Computed values

1. škáchaite (CaCo(CO$_{3}$)$_{2}$), (01$\bar{1}$2) face, outermost layer a half layer of O, subsurface C, O, a half layer of O and CaCo: r²SCAN+U E$_{surf}$ 0.67 J/m²
2. austenitic Ni$_{2}$MnGa (100) surface, outermost layer a half layer of MnGa, subsurface 2 Ni: r2SCAN E$_{surf}$ 2.16 J/m²
3. W3CoB3 [Cmcm], (130) surface, ending in 2 B over W2B: r2SCAN E$_{surf}$ 3.15 J/m²
4. Y5Al2Sb [I4/mcm], (001) surface, ending in half a plane of Sb over 2 Y: r2SCAN E$_{surf}$ 0.81 J/m²